Calculated properties

1. 3C-silicon carbide (space group F-43m), iron-on-carbon substitution (FeC), q = +2, spin moment 2 μB, Fe relaxed off-site into an interstitial-vacancy-like configuration, defect density 1e20 cm⁻³, without phonon-carrier scattering: HSE06 (partly with r²SCAN force constants) + T-matrix and Boltzmann transport (remark: the same calculation in r2SCAN missed its lab check on dopants that give free carriers; the defect's scattering is probably a little low; leaves out scattering by the defect's spin or reorientation; may not be converged in the phonon mesh; from a small supercell, whose images affect the defect strongly) κ_L reduction at 300 K 63 %, increase in inverse thermal conductivity at 300 K 3.2 m K/kW